Calculated properties

tetragonal CuGa2SbS2 (space group I-4m2, tetragonal) by PET-MAD-S 1.6 (machine-learned potential) => elastic stiffness constant C44 44.96 GPa, Poisson's ratio (Voigt–Reuss–Hill average) 0.287, polycrystalline P-wave velocity 4.694 km/s, transverse acoustic velocity vT in polycrystalline form 2.567 km/s, elastic Debye temperature θD 304.4 K
orthorhombic Cr2ZrTi2CO4 (space group Imm2, orthorhombic) by GGA-PBEsol => calculated Eg 0.00 eV
tetragonal YLa2O4Cl (space group P4/mmm, tetragonal) by HSE => calculated Eg 3.88 eV
orthorhombic Ta3Au (space group Cmmm, orthorhombic), at 8 GPa by PBEsol+SOC => DOS within ~0.2 eV of EF 0.755 states/eV per atom, mean Fermi speed 4.067 10⁵ m/s
cubic In3S4 (space group P-43m, cubic) by GGA-PBEsol (remark: without LO-TO splitting) => top zone-centre optical mode 270 cm⁻¹
rhombohedral BaSrSbCl (space group R3m, rhombohedral) by TASK => directionally averaged hole effective mass (harmonic mean) 0.894 mₑ
monoclinic Bi2AlS4I (space group C2/m, monoclinic), +1% biaxial strain in the (001) plane by HSE => calculated minimum direct band gap 2.258 eV, median energy of optical excitations 4.713 eV
C38H40Cl6N6O2S2 (space group P-1), at 0.5 GPa by HSE06+D3(BJ) => calculated Eg 1.02 eV
tetragonal Nb4Ru2NiAl9 (space group P4mm, tetragonal) by BEEF-vdW => V/N 15.5 A^3/atom
Pb2Ti3O8 (space group C2/m) by SevenNet-l3i5 (machine-learned potential) => modulus of rigidity (Hill average) 31.43 GPa, Young's modulus (Voigt–Reuss–Hill average) 83.10 GPa, Poisson's ratio (Voigt–Reuss–Hill average) 0.322, polycrystalline P-wave velocity 4.404 km/s, transverse acoustic velocity vT in polycrystalline form 2.257 km/s, elastic Debye temperature θD 310.8 K
monoclinic Ta4ReSe10 (space group Cm, monoclinic) by vdW-DF-cx (remark: doubtful: it includes the strain energy of another functional's geometry) => E_form -0.75 eV per atom
tetragonal Hf2Ge (space group I4/mcm, tetragonal), +1.6% biaxial strain in the (110) plane by HSE (remark: doubtful) => DOS within ~0.2 eV of EF 0.361 states/eV per atom